DFT results

BiSn<sub>4</sub> (space group R-3m, rhombohedral) by r2SCAN → rms group velocity of electrons at the Fermi energy 11.77 10⁵ m/s, plasma frequency along the a axis 8.12 eV, ħω_p,b 8.12 eV, intraband plasma frequency for c-axis polarisation 7.80 eV
Ta2Nb2Re3 (space group I4/mmm) by phonons alone in PBEsol, at 300 K, with spin-orbit coupling → phonon contribution to the electrical resistivity at 300 K, including spin-orbit effects 7.03 micro-ohm cm, conduction-electron mean free path at 300 K with spin-orbit effects included 27.0 nm
InAsSe (space group Pnma, orthorhombic) by rev-vdW-DF2 → ΔE<sub>f</sub> -0.29 eV per atom
Al<sub>6</sub>OsFe<sub>8</sub>Si<sub>9</sub> (space group P-1, triclinic), temperature: 300 by Boltzmann equation in PET-MAD, on a structure that the potential relaxed and DFT didn't → coherence fraction κ<sub>C</sub>/κ<sub>L</sub> at 300 K (MLIP, BTE) 11.00 %, MLIP-BTE ratio of four-phonon to total scattering for heat-conducting modes at T = 300 K 4.0 %, phonon mean-free-path at a normalised accumulated thermal conductivity of 0.5 at 300 K (Peierls–Boltzmann equation, ML interatomic potential) 38.3 nm, κ<sub>L</sub> along a at 300 K (MLIP, BTE) 6.09 W m-1 K-1, bb component of the lattice thermal conductivity tensor at 300 K (BTE with MLIP force constants) 4.96 W m-1 K-1, MLIP-based BTE lattice thermal conductivity along c at 300 K 5.33 W m-1 K-1